aqueous cleavage of the Sn-O bond of Sn(CH3)(OH)2-OSn(OH)2CH3 (a cluster model of a tin-oxo resist) by water (helped by NH3), 3 extra explicit H2O, [etchant] = 1 M, hydrolysis pathway by ωB97M-V/SMD//B3LYP-D4 (remark: this method missed its lab check; the change with temperature is unreliable; rough, as its top isn't a saddle; the metal has fewer neighbors than in many solids, so may react far more easily than its film; the metal may hold too few waters; ωB97M-V's barriers on metals are below measured ones; forms with a further bridge, which can be much lower, were left out) -> Gibbs energy barrier at 80 °C (largest rise from the reactants or any minimum reached first) 25.7 kJ/mol, log10 of the Eyring rate per bond in s⁻¹ (80 °C, 1 mol/L of etchant) 9.1